Compound; System; Functional; Remark; ΔBE(Hf 4f7/2) vs. the substrate peak [eV]; Hf 4f7/2 core-level shift excluding final-state screening, relative to the same line of the substrate [eV]; Relaxation contribution to the Hf 4f7/2 chemical shift with respect to the substrate peak [eV]
hydroxylated monoclinic HfO2 (001) facet with 7.6 μ-OH groups per nm²; "surface Hf atom (bonded to 5 O, and to F of the adsorbate; 1.2 Å below the adsorbate-free surface's top heavy atom) beside reacted MoF6 (split into F5MoO (with O from the slab, on Hf) and F (on Hf)), θ = 0.95 nm⁻²"; r2SCAN ΔSCF on r2SCAN+rVV10 geometries; "its lab check passed, but had no case like this; other products may be lower; less sure for a transition metal in a compound"; 0.63; 0.35; 0.28